Simulation summary

Compound & Symmetry & System & Theory & Result \\
\hline
Ta$_{2}$P$_{4}$O$_{15}$ & P2$_{1}$, no. 4 & (10$\bar{2}$) surface plane & DFT-r2SCAN & surface formation energy 0.85 J/m2 \\
beta-Fe$_{2}$O$_{3}$ & - & (111) surface plane & r²SCAN+U & cation-site CO adsorption energy -0.33 eV \\